| crystal | symmetry | case | functional | remark | highest phonon wavenumber at q = 0 (without LO–TO splitting) [cm⁻¹] |
|---|---|---|---|---|---|
| Nb6NiPt | Pm-3 | - | r2SCAN | without LO-TO splitting | 271 |
| Cu2HgSiSTe2Se | Cm | +3.6% shear strain between [001] and [010] | SOGGA | without LO-TO splitting | 453 |
| lithium barium titanium oxide Li$_2$BaTiO$_4$ | I$\bar{4}$2m, tetragonal | - | PBEsol+D3(BJ) | without LO-TO splitting | 722 |
| cesium potassium silver oxide CsKAg$_2$O$_4$ | C2, monoclinic | - | PBEsol | without LO-TO splitting | 588 |
| tantalum phosphide Ta$_3$P$_5$ | Cmcm, orthorhombic | +3% (010) biaxial strain, out-of-plane dimension fixed | r2SCAN | without LO-TO splitting | 406 |
| Al$_2$Ga$_2$PSb$_3$ | Pmm2, orthorhombic | - | PBEsol | without LO-TO splitting | 404 |
| BaZnSiGe2 | I4mm | - | PBEsol | without LO-TO splitting | 300 |
| ZnNa$_2$SiS$_4$ | I$\bar{4}$, tetragonal | - | r2SCAN | without LO-TO splitting | 517 |